Calculated properties

an O vacancy in amorphous InGaZnO4 (cooled at 3 K/ps) (mean over samples) was studied in DD-PBE0 + transition-state theory with r2SCAN prefactors (remark: a learned potential made the glass; not checked against measurements), where its base-10 logarithm of the defect diffusivity in cm²/s at 100 °C in the +2 charge state equals -22.7, its base-10 logarithm of the defect diffusivity in cm²/s at 200 °C in the +2 charge state equals -18.1, its base-10 logarithm of the defect diffusivity in cm²/s at 300 °C in the +2 charge state equals -15.1 and its base-10 logarithm of the defect diffusivity in cm²/s at 400 °C in the +2 charge state equals -13.0.